r2SCAN+SOC predicts that a neutral Te vacancy (site 2 of 2) in ordered ZnS$_{0.5}$Te$_{0.5}$ in R3m (32-atom supercell) has a theoretical widest gap in the density of states around E$_{F}$ of 0.287 eV and a theoretical occupied-unoccupied gap of 0.287 eV. As measured, undoped ZnS0.5Te0.5 (alloy) has a band gap of 2.36 eV. r²SCAN gives a neutral In vacancy (4-fold site) in CuBiIn$_{4}$Se$_{8}$ in R3m (28-atom supercell) (remark: doubtful: the moment doesn't fit the electron count, so bands are partly filled on this k-mesh) a theoretical widest gap in the density of states around E$_{F}$ of 0.557 eV and a theoretical occupied-unoccupied gap of 0.000 eV.